## Ba2IrCu intermetallic (space group R3m), under biaxial strain of -1.5% in the (0001) plane
DFT-PBEsol results
volume: 32.7 Å3/atom

## RePt3 (space group I4/mmm)
DFT-HSE06 results
electronic density of states near the Fermi level (within about 0.2 eV): 0.492 states/eV per atom
mean Fermi speed: 6.849 10⁵ m/s
G_VRH: 156.2 GPa
Young's modulus E in the Hill approximation: 404.8 GPa
c11: 478.4 GPa
c12: 266.9 GPa